Relaxed structures from a DFT study of CH3CH2OH adsorbed on Ir(111) precovered with 3.1 acac per nm²

They can include metastable forms and reference structures, such as a clean host or a free molecule. Learned potentials proposed many of the starting structures, and made any amorphous part.

A slab (C25H35Ir150O10), relaxed in rev-vdW-DF2 with the first 100 atoms held:
220
Lattice="13.643 0 0 -6.8215 11.8152 0 0 0 32.5" pbc="T T F"
Ir 1.364 0.788 6
Ir 4.093 0.788 6
Ir 6.821 0.788 6
Ir 9.55 0.788 6
Ir 12.279 0.788 6
Ir 0 3.151 6
Ir 2.729 3.151 6
Ir 5.457 3.151 6
Ir 8.186 3.151 6
Ir 10.914 3.151 6
Ir -1.364 5.514 6
Ir 1.364 5.514 6
Ir 4.093 5.514 6
Ir 6.822 5.514 6
Ir 9.55 5.514 6
Ir -2.729 7.877 6
Ir 0 7.877 6
Ir 2.729 7.877 6
Ir 5.457 7.877 6
Ir 8.186 7.877 6
Ir -4.093 10.24 6
Ir -1.364 10.24 6
Ir 1.364 10.24 6
Ir 4.093 10.24 6
Ir 6.822 10.24 6
Ir 0 0 8.228
Ir 2.729 0 8.228
Ir 5.457 0 8.228
Ir 8.186 0 8.228
Ir 10.914 0 8.228
Ir -1.364 2.363 8.228
Ir 1.364 2.363 8.228
Ir 4.093 2.363 8.228
Ir 6.822 2.363 8.228
Ir 9.55 2.363 8.228
Ir -2.729 4.726 8.228
Ir 0 4.726 8.228
Ir 2.729 4.726 8.228
Ir 5.457 4.726 8.228
Ir 8.186 4.726 8.228
Ir -4.093 7.089 8.228
Ir -1.364 7.089 8.228
Ir 1.364 7.089 8.228
Ir 4.093 7.089 8.228
Ir 6.821 7.089 8.228
Ir -5.457 9.452 8.228
Ir -2.729 9.452 8.228
Ir 0 9.452 8.228
Ir 2.729 9.452 8.228
Ir 5.457 9.452 8.228
Ir 0 1.575 10.456
Ir 2.729 1.575 10.456
Ir 5.457 1.575 10.456
Ir 8.186 1.575 10.456
Ir 10.914 1.575 10.456
Ir -1.364 3.938 10.456
Ir 1.364 3.938 10.456
Ir 4.093 3.938 10.456
Ir 6.822 3.938 10.456
Ir 9.55 3.938 10.456
Ir -2.729 6.301 10.456
Ir 0 6.301 10.456
Ir 2.729 6.301 10.456
Ir 5.457 6.301 10.456
Ir 8.186 6.301 10.456
Ir -4.093 8.665 10.456
Ir -1.364 8.665 10.456
Ir 1.364 8.665 10.456
Ir 4.093 8.665 10.456
Ir 6.821 8.665 10.456
Ir -5.457 11.027 10.456
Ir -2.729 11.027 10.456
Ir 0 11.027 10.456
Ir 2.729 11.027 10.456
Ir 5.457 11.027 10.456
Ir 1.364 0.788 12.684
Ir 4.093 0.788 12.684
Ir 6.821 0.788 12.684
Ir 9.55 0.788 12.684
Ir 12.279 0.788 12.684
Ir 0 3.151 12.684
Ir 2.729 3.151 12.684
Ir 5.457 3.151 12.684
Ir 8.186 3.151 12.684
Ir 10.914 3.151 12.684
Ir -1.364 5.514 12.684
Ir 1.364 5.514 12.684
Ir 4.093 5.514 12.684
Ir 6.822 5.514 12.684
Ir 9.55 5.514 12.684
Ir -2.729 7.877 12.684
Ir 0 7.877 12.684
Ir 2.729 7.877 12.684
Ir 5.457 7.877 12.684
Ir 8.186 7.877 12.684
Ir -4.093 10.24 12.684
Ir -1.364 10.24 12.684
Ir 1.364 10.24 12.684
Ir 4.093 10.24 12.684
Ir 6.822 10.24 12.684
Ir 2.731 0.007 14.895
Ir 13.637 0.001 14.898
Ir -1.361 2.363 14.89
Ir 1.363 2.351 14.917
Ir 4.095 2.356 14.927
Ir 6.815 2.357 14.904
Ir 9.555 2.364 14.89
Ir -2.716 4.722 14.922
Ir -0.005 4.735 14.896
Ir 2.745 4.74 14.921
Ir 5.466 4.717 14.943
Ir 8.202 4.713 14.945
Ir -1.353 7.109 14.909
Ir 1.364 7.097 14.893
Ir 4.105 7.073 14.948
Ir 6.807 7.085 14.913
Ir 9.546 7.093 14.887
Ir 2.727 9.438 14.933
Ir 5.449 9.436 14.906
Ir 8.165 9.44 14.894
Ir -2.726 9.458 14.933
Ir -0.006 9.459 14.931
Ir -1.371 11.813 14.898
Ir 1.376 11.79 14.916
Ir 4.105 11.793 14.921
Ir 8.196 1.577 17.022
Ir 1.365 3.94 17.025
Ir -5.451 11.033 17.038
Ir 2.698 1.584 17.122
Ir 10.896 1.575 17.07
Ir 4.102 3.912 17.112
Ir 6.848 3.903 17.107
Ir -1.327 4.01 17.087
Ir 9.579 3.951 17.141
Ir -2.747 6.327 17.062
Ir 2.725 6.289 17.089
Ir 8.211 6.36 17.075
Ir -1.412 8.648 17.121
Ir -4.135 8.665 17.076
Ir 1.339 8.668 17.126
Ir 4.095 8.66 17.114
Ir -2.773 11.034 17.139
Ir 0.033 11.044 17.079
Ir 2.743 11.027 17.121
Ir 5.519 11.076 17.068
Ir 5.489 1.523 17.189
Ir -0.041 1.628 17.203
Ir 0.037 6.308 17.187
Ir 5.495 6.271 17.209
Ir 6.798 8.689 17.262
O -0.991 3.646 19.04
O 5.889 10.799 19.045
O -0.104 11.491 19.046
C 5.661 0.564 19.133
C 11.27 1.709 19.114
C -0.931 2.276 19.135
O 2.239 6.202 19.056
C 0.934 6.659 19.136
O 2.698 1.444 19.228
O 3.97 4.025 19.205
O 7.059 4.052 19.189
C 1.017 8.224 19.171
O -1.31 8.741 19.231
C 4.457 8.945 19.156
C 5.945 9.409 19.153
O 2.918 10.844 19.232
C -2.482 11.529 19.176
O 9.767 3.615 19.27
C 5.511 5.883 19.343
H 11.275 0.725 19.597
H 4.289 8.008 19.705
H -2.283 10.608 19.743
C 3.274 0.482 19.801
C 10.304 2.604 19.784
C 6.725 5.122 19.757
H 1.902 8.475 19.778
C -0.184 8.767 19.796
C 3.628 9.999 19.822
C 4.41 4.997 19.852
H 5.497 6.804 19.933
H 7.839 9.519 20.132
H 6.851 2.01 20.189
H 0.282 4.919 20.221
C 5.894 1.488 20.317
C -0.107 1.848 20.332
H 0.886 2.31 20.279
C 0.236 6.009 20.317
C 6.865 9.039 20.305
H -0.004 0.754 20.355
H 5.093 2.234 20.418
H -0.824 6.297 20.374
H 7.038 7.963 20.371
H 8.457 6.019 20.6
C 7.538 5.52 20.956
H 9.211 1.409 21.135
C 2.88 0.18 21.218
H 5.945 0.885 21.245
C 9.911 2.262 21.194
C -0.127 9.279 21.204
H 0.384 10.255 21.171
H -4.563 11.083 21.218
H -0.606 2.188 21.261
C 3.933 5.164 21.265
H 0.748 6.312 21.252
H 6.459 9.4 21.271
C 3.667 10.102 21.324
H 3.038 4.554 21.432
H 7.854 4.614 21.49
H 3.704 6.221 21.462
H 7.002 6.195 21.634
H -1.137 9.415 21.611
H 4.593 10.633 21.604
H 2.298 1.001 21.654
H 9.409 3.104 21.685
H 2.808 10.674 21.697
H 10.78 1.933 21.781
H 0.456 8.603 21.846
H 3.7 9.109 21.795
H -3.054 11.782 21.831
H 4.728 4.856 21.968
